Simulation summary

Formula; Symmetry; System; Theory; Result
N3 Nb2 Ta1; No. 8; -; DFT (PBE); mean nearest-neighbour (NN) distance of nitrogen for a coordination number of 6 2.236 Å
As1 I2 S1 Sb1 Se1; No. 4; 2 + 2 superlattice; PET-MAD-S 1.6+D3(BJ) (machine-learned potential); volume per atom 30 A^3/atom